Calculated properties

Within r²SCAN+rVV10, thiophene adsorbed on bare NiSi(010), in the setting Pnma, whose b is the shortest axis (coverage 0.89 per nm², intact) (remark: the thin slab distorts; the surface is metastable, as it has a lower form) is found to have a min. d(S–Si), adsorbate S to surface Si of 2.47 Å, a min. d(C–Ni), adsorbate C to surface Ni of 2.10 Å, a min. d(C–Si), adsorbate C to surface Si of 1.95 Å, a largest change in C-C bond length on adsorption of 0.187 Å, a largest change in sulfur-carbon bond length on adsorption of 0.155 Å and a largest change in carbon-hydrogen bond length on adsorption of 0.015 Å.